Calculated properties

According to DFT (r2SCAN), BaZrSe$_3$ [#62] (element: Se) has a mean screening shift of Se 3d5/2 of 0.54 eV.